Computed values

| Crystal | Symmetry | System | Functional | Remark | Conduction band minimum below the vacuum level [eV] |
|---|---|---|---|---|---|
| Mg2AgAlSe4 | I-42m, No. 121 | (100) face, 14.9 Å film | DFT-PBEsol | - | 4.8 |
| InGa2AlP4 | P3m1 | (11-20) surface, 7.8 Å film | DFT-HSE06 | - | 3.6 |
| Cs2TlAs | Amm2, No. 38 | (010) face, 11.2 Å film | HLE16 | - | 1.4 |
| ordered FrBr0.4I0.6 | C2/m, No. 12 | (110) face, 15.2 Å film | HSE12 | - | 1.5 |
| W2SeTe3 | - | sheet | r2SCAN+rVV10 | doubtful | 3.6 |
| La3ScO6 | Amm2, No. 38 | (010) face, 4.7 Å film | DFT-HSE06 | - | 2.4 |
| Pb3CdSSe3 | Cm, No. 8 | (010) face, 8.4 Å film | DFT-HSE06 | - | 3.0 |
| calcium pyroselenite (CaSe2O5) | C2/c, No. 15 | (001) face, 5.4 Å film | DFT-PBEsol | - | 2.8 |
| HfZr2S3Se3 | R3 | sheet, 2 layers | HSE06+D3 | doubtful | 5.1 |
| FrTl2Cl3 | I4/mmm, No. 139 | (100) face, 9.4 Å film | N12-SX | - | 1.5 |
| Mg2NiO3 | P-3m1 | (11-20) surface, 8.9 Å film | HISS | - | 2.2 |
| TlHClBr | Cm, No. 8 | (010) face, 10.0 Å film | optB88-vdW | - | 2.4 |